First-principles data

crystal	method	W$_{sep}$ [J/m2]	shortest nearest-neighbour distance across the interface [Å]	interface dipole potential step ΔV [eV]
LaAlO$_3$(11$\bar{2}$0) (R$\bar{3}$c) with an AlSb(110) (F$\bar{4}$3m) overlayer	r2SCAN+rVV10	1.17	1.79	1.25
R-3m SmSI(0001) on F-43m GaAs(111)A, fit 3	r2SCAN+rVV10	0.225	3.45	-0.282